First-principles data

aqueous cleavage of the Si-N bond of SiCl(OH)2-NHSiH3 (a cluster model of nitride with leftover Cl) by F⁻ with NH4⁺, associative mechanism, 3 additional explicit waters, preformed etchant complex at 1 mol/L by LC-ωPBE-D3(BJ)/SMD//B3LYP-D4 (remark: this method missed its lab check; the change with temperature is unreliable; ωB97M-V's Si-N barriers are far below those from measured etch rates) → log10(k_Eyring/s⁻¹) per bond at 80 °C with 1 mol/L pre-associated etchant 3.2
the aqueous cleavage of the Al-P bond of AlCl2(H2O)-PH2 (a cluster model of AlP) by OH⁻, 3 further explicit waters, etchant at 1 mol/L, hydrolysis by LC-ωPBE-D3(BJ)/SMD//B3LYP-D4 (remark: this method missed its lab check; the change with temperature is unreliable; a lower path may exist; the metal has fewer neighbors than in many solids, so may react far more easily than its film; the metal may hold too few waters; ωB97M-V's barriers on metals are below measured ones) → log10 of the reaction rate per bond in 1/s from the Eyring equation at 80 °C with 1 M etchant 4.6
the aqueous cleavage of the Si-O bond of Si(OH)3-OB(OH)2 (a cluster model of borosilicate glass) by H2F3⁻, 3 further explicit waters, etchant at 1 mol/L, associative path by LC-ωPBE-D3(BJ)/SMD//B3LYP-D4 (remark: this method missed its lab check; the change with temperature is unreliable) → log10 of the reaction rate per bond in 1/s from the Eyring equation at 80 °C with 1 M etchant 4.7
aqueous cleavage of the B-O bond of B(OH)F-OSi(OH)3 (a cluster model of borosilicate glass) by F⁻ with NH4⁺, associative mechanism, 3 additional explicit waters, preformed etchant complex at 1 mol/L by PBE0-D3(BJ)/SMD//B3LYP-D4 (remark: this method missed its lab check; the change with temperature is unreliable; rough, as its top isn't a saddle) → log10(k_Eyring/s⁻¹) per bond at 80 °C with 1 mol/L pre-associated etchant 1.4
cleavage of the Ti–O bond by aqueous F⁻ in the TiF3-OTi(OH)3 cluster model of TiO2, 3 additional explicit waters, etchant concentration 1 mol/L, via initial coordination of the entering group to the metal by ωB97M-V/C-PCM//B3LYP-D4 (remark: this method missed its lab check; the change with temperature is unreliable; the metal has fewer neighbors than in many solids, so may react far more easily than its film; the metal may hold too few waters; ωB97M-V's barriers on metals are below measured ones; forms with a further bridge, which can be much lower, were left out) → log10 of the reaction rate per bond in 1/s from the Eyring equation at 80 °C with 1 M etchant 3.0
Si-H oxidation step for SiGe in aqueous PAA (peracetic acid) modeled with the SiH(GeH3)(OH)-H cluster, explicit solvation by 3 extra waters, 1 molar etchant, oxidation in more than one elementary step by r2SCAN-D4/SMD//B3LYP-D4 (remark: this method missed its lab check; the change with temperature is unreliable) → log10 of the reaction rate per bond in 1/s from the Eyring equation at 80 °C with 1 M etchant 3.1
aqueous cleavage of the Si-O bond of Si(OH)-O at a bridgehead of the cage Si(OSiH2O)3SiH (a cluster model of SiO2) by water (helped by H3PO4), 3 additional explicit water molecules, 1 M etchant, associative mechanism by r2SCAN-D4/SMD//B3LYP-D4 (remark: this method missed its lab check; the change with temperature is unreliable) → log10 of the reaction rate per bond in 1/s from the Eyring equation at 80 °C with 1 M etchant -0.3, log10 of the reaction rate per bond in 1/s from the Eyring equation at 160 °C with 1 M etchant -0.2
Si(OH)3–N(CH3)SiH3 + H2O (aqueous Si–N cleavage, SiCN cluster model), associative reaction in pure water with 3 more waters included explicitly by r2SCAN-D4/SMD//B3LYP-D4 (remark: this method missed its lab check; the change with temperature is unreliable; ωB97M-V's Si-N barriers are far below those from measured etch rates) → log10 k (Eyring, per bond, k in s⁻¹, 80 °C, pure water) 1.2, log10 k (Eyring, per bond, k in s⁻¹, 160 °C, pure water) 1.8
Y(OH)2(H2O)–OY(OH)2(H2O) + H2O (aqueous Y–O cleavage, Y2O3 cluster model), hydrolyzed in pure water, 3 more waters included explicitly by ωB97M-V/C-PCM//B3LYP-D4 (remark: this method missed its lab check; the change with temperature is unreliable; the metal has fewer neighbors than in many solids, so may react far more easily than its film; the metal may hold too few waters; ωB97M-V's barriers on metals are below measured ones; forms with a further bridge, which can be much lower, were left out) → log10 k (Eyring, per bond, k in s⁻¹, 80 °C, pure water) 5.2, log10 k (Eyring, per bond, k in s⁻¹, 160 °C, pure water) 6.3
Si–N bond-breaking step in the wet etching of SiCN (modeled by the Si(CH3)(OH)2-NHSiH3 cluster) by aqueous HF with HCl, associative mechanism, 3 additional explicit waters, preformed etchant complex at 1 mol/L by ωB97M-V/C-PCM//B3LYP-D4 (remark: this method missed its lab check; the change with temperature is unreliable; ωB97M-V's Si-N barriers are far below those from measured etch rates) → log10(k_Eyring/s⁻¹) per bond at 80 °C with 1 mol/L pre-associated etchant 8.4
acid hydrolysis of the Si–N bond of SiF2-NH in the SiF2NH(SiH2NH) ring (silicon nitride cluster model) with H3O⁺ in aqueous solution, 3 additional explicit water molecules, 1 M etchant, direct pathway without adduct formation by PBE0-D3(BJ)/SMD//B3LYP-D4 (remark: this method missed its lab check; the change with temperature is unreliable; rough, as its top isn't a saddle; ωB97M-V's Si-N barriers are far below those from measured etch rates) → log10 of the reaction rate per bond in 1/s from the Eyring equation at 80 °C with 1 M etchant 5.5, log10 of the reaction rate per bond in 1/s from the Eyring equation at 160 °C with 1 M etchant 5.4
reaction Si(OH)3-OSi(CH3)3 + HF2⁻ (aqueous Si–O cleavage, cluster model for silylated oxides or low-k films), 3 additional explicit water molecules, 1 M etchant, associative mechanism by PBE0-D3(BJ)/SMD//B3LYP-D4 (remark: this method missed its lab check; the change with temperature is unreliable) → log10 of the reaction rate per bond in 1/s from the Eyring equation at 80 °C with 1 M etchant -2.0
Si-Si bond cleavage in Si(SiH3)F2-SiH3 (a cluster model of silicon) by HF2⁻ in aqueous solution, 2 additional explicit water molecules, 1 M etchant, associative mechanism by DLPNO-CCSD(T)/CBS//B3LYP-D4 plus ωB97M-V/SMD solvation (remark: this method missed its lab check; the change with temperature is unreliable) → log10 of the reaction rate per bond in 1/s from the Eyring equation at 80 °C with 1 M etchant 2.0
aqueous cleavage of the Si-N bond of SiCl(OH)2-NHSiH3 (a cluster model of nitride with leftover Cl) by HF with H3PO4, associative mechanism, 3 additional explicit waters, preformed etchant complex at 1 mol/L by PBE0-D3(BJ)/SMD//B3LYP-D4 (remark: this method missed its lab check; the change with temperature is unreliable; ωB97M-V's Si-N barriers are far below those from measured etch rates) → log10(k_Eyring/s⁻¹) per bond at 80 °C with 1 mol/L pre-associated etchant 3.7, log10(k_Eyring/s⁻¹) per bond at 160 °C with 1 mol/L pre-associated etchant 3.4
aqueous oxidation of the Ge-Si bond of Ge(OH)-Si at a corner of a ten-atom cage cut from silicon and capped with H, as on a (111) face, with Si elsewhere (a cluster model of SiGe) by peracetic acid, explicit solvation by 3 extra waters, 1 molar etchant, oxidation in more than one elementary step by ωB97M-V/C-PCM//B3LYP-D4 (remark: this method missed its lab check; the change with temperature is unreliable; ωB97M-V's barriers for Ge and SiGe are far above those from measured etch rates) → log10 of the reaction rate per bond in 1/s from the Eyring equation at 80 °C with 1 M etchant -0.9
Si-Si bond cleavage in SiHF2-SiH3 (a cluster model of silicon) by NH2O⁻ in aqueous solution, 3 additional explicit water molecules, 1 M etchant, associative mechanism by DLPNO-CCSD(T)/CBS//B3LYP-D4 plus ωB97M-V/SMD solvation (remark: this method missed its lab check; the change with temperature is unreliable) → log10 of the reaction rate per bond in 1/s from the Eyring equation at 80 °C with 1 M etchant 3.8
acid hydrolysis of the Al–As bond in the AlAs cluster model Al(OH)2(H2O)-AsH2 by aqueous H3O⁺, hydrolytic pathway, 1 M etchant, 3 added explicit waters by LC-ωPBE-D3(BJ)/SMD//B3LYP-D4 (remark: this method missed its lab check; the change with temperature is unreliable; the metal has fewer neighbors than in many solids, so may react far more easily than its film; the metal may hold too few waters; ωB97M-V's barriers on metals are below measured ones) → log10 of the reaction rate per bond in 1/s from the Eyring equation at 80 °C with 1 M etchant 5.1, log10 of the reaction rate per bond in 1/s from the Eyring equation at 160 °C with 1 M etchant 4.7
strained SiO2 etching by H2PO4⁻(aq) (ring cluster Si(OH)2O(SiH2O)2, Si-O bond broken at Si(OH)2-O), 3 additional explicit water molecules, 1 M etchant, associative mechanism by PBE0-D3(BJ)/SMD//B3LYP-D4 (remark: this method missed its lab check; the change with temperature is unreliable) → log10 of the reaction rate per bond in 1/s from the Eyring equation at 80 °C with 1 M etchant 3.0, log10 of the reaction rate per bond in 1/s from the Eyring equation at 160 °C with 1 M etchant 2.9
oxidation of the Ge–Si bond in the SiGe cluster model Ge(SiH3)2(OH)-SiH3 by H2SO5 in aqueous solution, 3 extra explicit H2O, preassociated etchant at 1 mol/L, concerted oxidation by ωB97M-V/C-PCM//B3LYP-D4 (remark: this method missed its lab check; the change with temperature is unreliable; ωB97M-V's barriers for Ge and SiGe are far above those from measured etch rates) → log10(k_Eyring/s⁻¹) per bond at 80 °C with 1 mol/L pre-associated etchant -1.0, log10(k_Eyring/s⁻¹) per bond at 130 °C with 1 mol/L pre-associated etchant -0.5
aqueous Si-Si cleavage reaction between HF and the SiH2(SiH3)-SiH3 cluster model of silicon, 6 additional explicit water molecules, 1 M etchant, associative mechanism by PBE0-D3(BJ)/SMD//B3LYP-D4 (remark: this method missed its lab check; the change with temperature is unreliable) → log10 of the reaction rate per bond in 1/s from the Eyring equation at 80 °C with 1 M etchant -4.9
F⁻-induced Si–O bond scission of Si(OH)2F-OH in water, 3 additional explicit water molecules, 1 M etchant, associative mechanism by ωB97M-V/SMD//B3LYP-D4 (remark: this method missed its lab check) → log10 of the reaction rate per bond in 1/s from the Eyring equation at 25 °C with 1 M etchant -0.3, log_10 of the per-bond second-order Eyring rate constant (M⁻¹ s⁻¹) at 25 °C in the dilute limit -0.3
the aqueous cleavage of the Si-F bond of Si(OH)3-F by acid hydrolysis with H3O⁺, 6 further explicit waters, etchant at 1 mol/L, associative path by PBE0-D3(BJ)/SMD//B3LYP-D4 (remark: this method missed its lab check; the change with temperature is unreliable; probably too high, as the hydronium must stay beside the bond) → log10 of the reaction rate per bond in 1/s from the Eyring equation at 80 °C with 1 M etchant 0.3, log10 of the reaction rate per bond in 1/s from the Eyring equation at 160 °C with 1 M etchant 0.5
cleavage of the Ge–H bond in the GeH(SiH3)2–H cluster model of SiGe by NH2O⁻ in aqueous solution, 3 additional explicit water molecules, 1 M etchant, direct pathway without adduct formation by r2SCAN-D4/SMD//B3LYP-D4 (remark: this method missed its lab check; the change with temperature is unreliable; ωB97M-V's barriers for Ge and SiGe are far above those from measured etch rates) → log10 of the reaction rate per bond in 1/s from the Eyring equation at 80 °C with 1 M etchant -5.2
the aqueous cleavage of the Si-O bond of Si(OSiH3)(OH)2-OSiH3 (a cluster model of SiO2) by OH⁻, no further explicit waters, etchant at 1 mol/L, associative path by PBE0-D3(BJ)/SMD//B3LYP-D4 (remark: this method missed its lab check; the change with temperature is unreliable; with so few waters the barrier may be far off) → log10 of the reaction rate per bond in 1/s from the Eyring equation at 80 °C with 1 M etchant 3.4
H3PO4-induced splitting of ScCl2(H2O)-NHSc(OH)2(H2O) (ScN model cluster) at its Sc–N bond under aqueous conditions, 3 additional explicit waters, etchant concentration 1 mol/L, via initial coordination of the entering group to the metal by r2SCAN-D4/SMD//B3LYP-D4 (remark: this method missed its lab check; the change with temperature is unreliable; rough, as its top isn't a saddle; the metal has fewer neighbors than in many solids, so may react far more easily than its film; the metal may hold too few waters; ωB97M-V's barriers on metals are below measured ones; forms with a further bridge, which can be much lower, were left out) → log10 of the reaction rate per bond in 1/s from the Eyring equation at 80 °C with 1 M etchant 2.8, log10 of the reaction rate per bond in 1/s from the Eyring equation at 160 °C with 1 M etchant 4.7
HF-induced splitting of Si(OH)2F-OSi(OH)3 (SiO2 model cluster) at its Si–O bond under aqueous conditions, etchant at 1 mol/L, no additional explicit waters, associative path by LC-ωPBE-D3(BJ)/SMD//B3LYP-D4 (remark: this method missed its lab check; the change with temperature is unreliable) → log10 of the reaction rate per bond in 1/s from the Eyring equation at 80 °C with 1 M etchant -2.2
aqueous cleavage of the Si-O bond of Si(OH)3-OAl(OH)3⁻ (a cluster model of a silicate of Al) by acid hydrolysis with H3O⁺, 3 additional explicit water molecules, 1 M etchant, associative mechanism by PBE0-D3(BJ)/SMD//B3LYP-D4 (remark: this method missed its lab check; the change with temperature is unreliable; the metal has fewer neighbors than in many solids, so may react far more easily than its film; the metal may hold too few waters; forms with a further bridge, which can be much lower, were left out) → log10 of the reaction rate per bond in 1/s from the Eyring equation at 80 °C with 1 M etchant 0.0
SiF3–OSiF3 + H2O (aqueous Si–O cleavage assisted by H3PO4, SiO2 cluster model), 3 additional explicit water molecules, 1 M etchant, associative mechanism by ωB97M-V/C-PCM//B3LYP-D4 (remark: this method missed its lab check; the change with temperature is unreliable) → log10 of the reaction rate per bond in 1/s from the Eyring equation at 80 °C with 1 M etchant 5.3, log10 of the reaction rate per bond in 1/s from the Eyring equation at 160 °C with 1 M etchant 4.9
WO2(OH)–OWO2OH + H2O (aqueous W–O cleavage assisted by NH3, WO3 cluster model), hydrolytic pathway, 1 M etchant, 3 added explicit waters by ωB97M-V/C-PCM//B3LYP-D4 (remark: this method missed its lab check; the change with temperature is unreliable; the vibrations don't confirm a saddle; the metal has fewer neighbors than in many solids, so may react far more easily than its film; the metal may hold too few waters; ωB97M-V's barriers on metals are below measured ones; forms with a further bridge, which can be much lower, were left out) → log10 of the reaction rate per bond in 1/s from the Eyring equation at 80 °C with 1 M etchant 6.7
the aqueous cleavage of the Ge-Si bond of GeH2(OH)-SiH3 (a cluster model of SiGe) by water (helped by H3PO4), 3 further explicit waters, etchant at 1 mol/L, direct path with no adduct by r2SCAN-D4/SMD//B3LYP-D4 (remark: this method missed its lab check; the change with temperature is unreliable; ωB97M-V's barriers for Ge and SiGe are far above those from measured etch rates) → log10 of the reaction rate per bond in 1/s from the Eyring equation at 80 °C with 1 M etchant -12.4, log10 of the reaction rate per bond in 1/s from the Eyring equation at 160 °C with 1 M etchant -9.5
aqueous cleavage of the Si-O bond of Si(C(CH3)3)(CH3)2-OSiH3 (a cluster model of a silylated oxide or low-k film) by HF2⁻, 3 additional explicit water molecules, 1 M etchant, direct pathway without adduct formation by ωB97M-V/C-PCM//B3LYP-D4 (remark: this method missed its lab check; the change with temperature is unreliable) → log10 of the reaction rate per bond in 1/s from the Eyring equation at 80 °C with 1 M etchant -5.2
HCl-induced splitting of Sc(OH)F(H2O)-NHSc(OH)2(H2O) (ScN model cluster) at its Sc–N bond under aqueous conditions, 3 additional explicit water molecules, 1 M preassociated etchant, incoming ligand binds to the metal first by PBE0-D3(BJ)/SMD//B3LYP-D4 (remark: this method missed its lab check; the change with temperature is unreliable; the metal has fewer neighbors than in many solids, so may react far more easily than its film; the metal may hold too few waters; ωB97M-V's barriers on metals are below measured ones; forms with a further bridge, which can be much lower, were left out) → log10(k_Eyring/s⁻¹) per bond at 80 °C with 1 mol/L pre-associated etchant 5.9